First-principles data

Within PBE0-D3(BJ) on r2SCAN+rVV10 geometries, the reaction Si-F + HCl → Si-Cl + HF of one molecule with one Si-F bond in FSG (SiOF) with 7 at.% F (modeled as Si36F8O68) (at one 1.58 Å bond picked for a low transition state, with the attacked Si bonded to F at 1.58, O at 1.60, O at 1.61 and O at 1.61 Å, and the leaving F to 1 Si) (remark: not checked against measurements; the glass is a bond-switching model) is found to have an energy of the molecule beside the bond before it reacts (relative to the free gas and the empty glass) of -0.19 eV.
The reaction Si-N + H2S → Si-SH + H-N of one molecule with one Si-N bond in hydrogenated amorphous silicon carbonitride (a-SiCN:H, 39 at.% H, Si36N22C28H54 cell) (at one 1.79 Å bond picked for a low product, with the attacked Si bonded to 4 N, and the leaving N to 3 Si at angles of 112° and 127° to the bond) was studied in PBE0-D3(BJ) on r2SCAN+rVV10 geometries (remark: not checked against measurements; the glass is a bond-switching model), where its energy of the molecule beside the bond before it reacts (relative to the free gas and the empty glass) equals -0.45 eV.
Within rev-vdW-DF2 on r2SCAN+rVV10 geometries, the reaction Si-O + HF → Si-F + H-O of one molecule with one Si-O bond in amorphous SiO2 containing one OH for every six silicon atoms (simulated as Si36O75H6) (at one 1.62 Å bond picked as typical, with the attacked Si bonded to 4 O, and the leaving O to 2 Si at an angle of 131° to the bond) (remark: not checked against measurements; the glass is a bond-switching model) is found to have an energy of the molecule beside the bond before it reacts (relative to the free gas and the empty glass) of 0.32 eV.
The reaction Si-H + NH3 → Si-NH2 + H2 of one molecule with one Si-H bond in hydrogenated amorphous silicon-carbon alloy (a-SiC:H) with 42 at.% H (model composition Si40C44H60) (at one 1.5 Å bond picked for a low product, with the attacked Si bonded to 1 H and 3 C, and the leaving H to 1 Si) was studied in r2SCAN+rVV10 (remark: not checked against measurements; the glass is a bond-switching model; other bonds change too), where its energy of the molecule beside the bond before it reacts (relative to the free gas and the empty glass) equals 0.57 eV.
The reaction Si-C + NH3 → Si-NH2 + H-C of one molecule with one Si-C bond in amorphous SiOCN network in which 11% of the atoms are hydrogen (simulation cell Si40O40N18C10H14) (at one 1.86 Å bond picked as typical, with the attacked Si bonded to 2 O, 1 N and 1 C, and the leaving C to 2 H and 2 Si at angles of 109°, 110° and 112° to the bond) was studied in rev-vdW-DF2 on r2SCAN+rVV10 geometries (remark: not checked against measurements; the glass is a bond-switching model), where its energy of the molecule beside the bond before it reacts (relative to the free gas and the empty glass) equals -0.52 eV.
Within rev-vdW-DF2 on r2SCAN+rVV10 geometries, the reaction Si-Si + H2O → Si-OH + H-Si of one molecule with one Si-Si bond in a-Si:H supercell of composition H12Si108 (hydrogen atomic fraction 10%) (at one 2.35 Å bond picked as typical, with the attacked Si bonded to 4 Si, and the leaving Si to 4 Si at angles of 98°, 100° and 102° to the bond) (remark: not checked against measurements; a learned potential made the glass; some cells of the glass have a lower form) is found to have an energy of the molecule beside the bond before it reacts (relative to the free gas and the empty glass) of 1.05 eV.
The reaction Si-O + HCl → Si-Cl + H-O of one molecule with one Si-O bond in organosilicate glass (SiCOH) with CH2 as a quarter of its bridges (modelled as Si32C16O48H32) (at one 1.63 Å bond picked for a low product, with the attacked Si bonded to 3 O and 1 C, and the leaving O to 2 Si at an angle of 148° to the bond) was studied in r2SCAN+rVV10 (remark: not checked against measurements; the glass is a bond-switching model), where its energy of the molecule beside the bond before it reacts (relative to the free gas and the empty glass) equals -0.16 eV.
Within rev-vdW-DF2 on r2SCAN+rVV10 geometries, the reaction Si-O + HBr → Si-Br + H-O of one molecule with one Si-O bond in porous organosilicate glass (SiCOH) with two methyl groups to three Si (modelled as Si27C18O45H54) (at one 1.64 Å bond picked for a low transition state, with the attacked Si bonded to 3 O and 1 C, and the leaving O to 2 Si at an angle of 128° to the bond) (remark: not checked against measurements; the glass is a bond-switching model) is found to have an energy of the molecule beside the bond before it reacts (relative to the free gas and the empty glass) of -0.28 eV.
The reaction Si-C + NH3 → Si-NH2 + H-C of one molecule with one Si-C bond in amorphous SiBCN network in which 8% of the atoms are hydrogen (simulation cell Si28B24N54C8H10) (at one 1.82 Å bond picked as typical, with the attacked Si bonded to 3 N and 1 C, and the leaving C to 2 B and 2 Si at angles of 104°, 111° and 119° to the bond) was studied in rev-vdW-DF2 on r2SCAN+rVV10 geometries (remark: not checked against measurements; the glass is a bond-switching model; other bonds change too; this glass's gap and easiest reactions may be those of defects), where its energy of the molecule beside the bond before it reacts (relative to the free gas and the empty glass) equals 8.01 eV.
Within r2SCAN+rVV10, the reaction Si-N + H2 → Si-H + H-N of one molecule with one Si-N bond in a-Si2N2O (at one 1.88 Å bond picked for a low transition state and for a low product, with the attacked Si bonded to 4 N, and the leaving N to 3 Si at angles of 89° and 156° to the bond) (remark: not checked against measurements; a learned potential made the glass) is found to have an energy of the molecule beside the bond before it reacts (relative to the free gas and the empty glass) of 0.53 eV.
The reaction Si-O + NH3 → Si-NH2 + H-O of one molecule with one Si-O bond in a-Al2SiO5 (at one 1.6 Å bond picked for a low product, with the attacked Si bonded to 4 O, and the leaving O to 1 Si and 1 Al at an angle of 156° to the bond) was studied in rev-vdW-DF2 on r2SCAN+rVV10 geometries (remark: not checked against measurements; a learned potential made the glass; other bonds change too; the search is unsure in glasses with a metal), where its energy of the molecule beside the bond before it reacts (relative to the free gas and the empty glass) equals -1.22 eV.
Within rev-vdW-DF2 on r2SCAN+rVV10 geometries, the reaction Hf-O + H2O → Hf-OH + H-O of one molecule with one Hf-O bond in a-HfO2 (at one 2.48 Å bond picked as typical, with the attacked Hf bonded to 7 O, and the leaving O to 3 Hf at angles of 96° and 138° to the bond) (remark: not checked against measurements; a learned potential made the glass; other bonds change too; the search is unsure in glasses with a metal; includes a lasting rearrangement of the glass) is found to have an energy of the molecule beside the bond before it reacts (relative to the free gas and the empty glass) of 2.95 eV.